First-principles data

α-quartz SiO2(10-10) with 7.6 vicinal silanols per nm², surface O atom (bonded to 2 Si; 1.6 Å below the surface's top heavy atom; one of 5 alike) by r²SCAN ΔSCF on r²SCAN+rVV10 geometries (remark: its lab check passed, but had no case like this) → O 1s ionization potential (IP, relative to vacuum, aligned to one experimental line) 538.41 eV, O 1s core-level shift with respect to the substrate line 0.30 eV, initial-state component of the O 1s binding energy shift with respect to the substrate line 0.11 eV, ΔBE_final(O 1s) vs. substrate peak 0.19 eV
non-crystalline In–Ga–Zn oxide with [In]:[Ga]:[Zn] = 1:3:6, O atom (bonded to 2 In and 1 Zn; 2.70 Å from the defect) at interstitial H (charge -1; as H on metal; nearest metals Zn at 1.7 Å, In at 1.8 Å, In at 2.7 Å, Zn at 3.3 Å and In at 3.4 Å) by LAK on r²SCAN geometries (remark: such values missed their lab check; a learned potential made the glass; usually not the lowest form at this charge) → nuclear quadrupole coupling constant C_Q of ¹⁷O 3.45 MHz
a-InGaZnO$_{4}$ (cooling rate 270 K/ps), Ga atom (bonded to 4 O; 2.50 Å from the defect) at interstitial H (charge -1; as H on metal; nearest metals Ga at 1.7 Å, Ga at 1.8 Å, Ga at 2.5 Å, In at 2.8 Å and Ga at 3.2 Å) by r²SCAN (remark: such values missed their lab check; a learned potential made the glass; usually not the lowest form at this charge; includes a lasting rearrangement of the glass) → NQCC C_Q for Ga-71 19.2 MHz, quadrupole asymmetry parameter η 0.56
non-crystalline In–Ga–Zn oxide with [In]:[Ga]:[Zn] = 2:1:2, O atom (bonded to 2 In and 2 Zn at 1.94 to 2.23 Å), defect-free, quenched sample 4 by r²SCAN with semicore states (remark: such values missed their lab check; a learned potential made the glass) → nuclear quadrupole coupling constant C_Q of ¹⁷O 1.63 MHz
a-TiO$_{2}$ (4.1 OH/nm²), MoO2Cl2 adsorbed on a full inhibitor layer of butanethiol (bound by BuSH + OH* → C4H9S* + H2O; 2.7 per nm²), 1.46 nm² cell by transition-state theory on ωB97M-V//r²SCAN+rVV10 (remark: not checked against measurements; one patch of a glass that a learned potential made; with estimated vibrations) → activation energy for molecular desorption from the Arrhenius equation at 400 °C 1.35 eV, decadic logarithm of the molecular desorption rate constant in s⁻¹ at 250 °C 4.8, decadic logarithm of the molecular desorption rate constant in s⁻¹ at 400 °C 7.8, decadic logarithm of the molecular desorption rate constant in s⁻¹ at 550 °C 9.6
gas-phase reaction InMe3 + HF → InMe2F + CH4 by transition-state theory on ωB97M-V//PBE0-D3(BJ) (remark: not checked against measurements; the barrier from the reactants' complex may be much higher) → log10 of the rate per molecule in s⁻¹ at a co-reactant partial pressure of 100 Pa and 200 °C 3.0, log10 of the rate per molecule in s⁻¹ at a co-reactant partial pressure of 100 Pa and 300 °C 3.1, log10 of the rate per molecule in s⁻¹ at a co-reactant partial pressure of 100 Pa and 400 °C 3.1
reaction Ir(cyclo[CH2CHCHCHCHCH])(EtCp)* → Ir(EtCp)* + cyclo[CH2CHCHCHCHCH]* on Ir(111) by rev-vdW-DF2 → d$_{TS}$(Ir-C), breaking bond 2.45 Å, magnitude of the TS imaginary frequency with the slab atoms held fixed 98 cm⁻¹, transition-state net Bader charge of the adsorbate 0.15 e, ΔZPE‡ (forward) -0.03 eV
Ga dangling-bond centre with two As and one O neighbours near the interface of Al$_{2}$O$_{3}$ and cation-terminated In$_{0.5}$Ga$_{0.5}$As(001), 0.5 Å into the In0.5Ga0.5As from interface 1, the upper cation-terminated (001) face of In0.5Ga0.5As against Al2O3, total charge 0, reaction: Ga• + H2 → Ga-H + H by LC-ωPBE (remark: one path at one site in one model; the released atom ends up bonded, not free; not checked against measurements) → forward reaction barrier 0.96 eV
F-decorated O vacancy near the interface of amorphous SiO$_{2}$ on amorphous InGaZnO$_{4}$, 5.6 Å into the amorphous SiO2 from interface 1 by HISS (remark: one site in one model; not checked against measurements) → passivation energy with respect to molecular F$_{2}$ for E$_{F}$ at midgap of amorphous InGaZnO$_{4}$ (exothermic < 0) -4.24 eV, DFT reaction energy of HF passivation with 1/2 H$_{2}$ by-product, E$_{F}$ at mid-gap in amorphous InGaZnO$_{4}$ (negative values exothermic) -1.20 eV
the aqueous cleavage of the Ge-O bond of Ge(OH)3-OH by HF, 3 further explicit waters, etchant at 1 mol/L, associative path by ωB97M-V/SMD//B3LYP-D4 (remark: this method missed its lab check) → electronic energy change on forming the reactant complex from the isolated reactants -39.9 kJ/mol, electronic energy of the first transition state (Ge–F bond formation with 2 hydrogen transfers) with respect to the isolated reactants -21.6 kJ/mol, ΔE$_{elec}$ of the first intermediate (adduct) vs. separated reactants -49.9 kJ/mol, TS2 electronic energy (H transfer, vs. free reactants) -50.0 kJ/mol, electronic energy of the addition intermediate Int2 relative to the separated-reactant asymptote -58.8 kJ/mol, ΔE(IM3, adduct) relative to separated reactants -59.4 kJ/mol
amorphous Ga-Zn oxide (Ga:Zn = 2:1), O atom (bonded to 2 Ga and 1 Zn; 3.92 Å from the defect) at interstitial H (charge +1; as a hydroxyl; nearest metals Zn at 2.2 Å, Zn at 2.4 Å, Zn at 2.5 Å, Ga at 2.7 Å and Zn at 2.9 Å) by r²SCAN (remark: such values missed their lab check; a learned potential made the glass) → nuclear quadrupole coupling constant C_Q of ¹⁷O 4.85 MHz, quadrupole asymmetry parameter η 0.83
gas-phase dissociative electron attachment e⁻ + n-C5H12 → nBu⁻ + CH3, parent molecule: pentane by ωB97M-V//ωB97X-D3(BJ) (remark: not checked against measurements) → reaction threshold energy from thermochemistry at 0 K 3.81 eV
zinc blende Si$_{0.5}$Ge$_{0.5}$, silicon vacancy (VSi), an ordered alloy, charge -3, spin 1/2, about C2v symmetry, nucleus: Ge with 4 Si at 2.41 to 2.43 Å, 4.18 Å from the atom with the most spin, mean of 2 alike by PBEsol on HSE06 geometries (remark: rough, as it's sensitive to the k-mesh; the isotropic part lacks core polarization) → ⁷³Ge isotropic HF parameter a -4.22 MHz, b(⁷³Ge) (hyperfine tensor with A∥ = a + 2b) -1.34 MHz
zinc blende gallium monophosphide (space group F$\bar{4}$3m), migration of the Ti$_{\mathrm{Ga}}$–V$_{\mathrm{Ga}}$ pair, path: the lowest for long-range travel, charge -2 by GGA-PBEsol (remark: not checked against measurements) → ΔP$_{min}$, lowest principal value of the transition-state elastic dipole tensor less the orientational average of the ground-state one (P > 0 for expansion) -2.8 eV, intermediate principal value of the saddle-point elastic dipole tensor relative to the orientation-averaged ground state (positive = expansive) 0.0 eV, largest principal value of the saddle-point elastic dipole tensor relative to the orientationally averaged ground-state dipole tensor (positive for lattice expansion) 5.1 eV
O-covered TiN(111) (1 ML O in the sites the next N layer would occupy), 1/3 of the O carrying H, reaction RuCp2 → C10H9Ru* + H* (by C-H scission; RuCp2 = bis(cyclopentadienyl)ruthenium), 0.93 nm² cell, gas at 10 Pa by transition-state theory on r²SCAN+rVV10 (remark: this method missed its lab check on sticking probabilities; a structure isn't fully relaxed; the product can fall back, so it assumes a further step that takes 1 s; with estimated vibrations) → lg(r$_{net}$ / s⁻¹) per site, competing pathways excluded, T = 150 °C -32.1, lg(r$_{net}$ / s⁻¹) per site, competing pathways excluded, T = 250 °C -25.9, lg(r$_{net}$ / s⁻¹) per site, competing pathways excluded, T = 350 °C -22.1, lg(r$_{net}$ / s⁻¹) per site, competing pathways excluded, T = 450 °C -20.6
bare W(110), reaction [C5H13O2Si]* + Ru(tmm)(CO)3 → [C5H13O2Si]Ru(tmm)(CO)2* + CO (Ru(tmm)(CO)3 = tricarbonyl(trimethylenemethane)ruthenium) at a full inhibitor layer of trimethoxy(propyl)silane (bound by Si(nPr)(OMe)3 → SiC5H13O2* + CH2O* + ½ H2; 2.0 per nm²), 1.48 nm² cell, gas at 10 Pa by transition-state theory on r²SCAN+rVV10 (remark: not checked against measurements; an unconfirmed saddle; the separated products may be too high; with estimated vibrations) → lg(r$_{net}$ / s⁻¹) per site, competing pathways excluded, T = 150 °C -19.1, lg(r$_{net}$ / s⁻¹) per site, competing pathways excluded, T = 250 °C -15.4, lg(r$_{net}$ / s⁻¹) per site, competing pathways excluded, T = 350 °C -13.0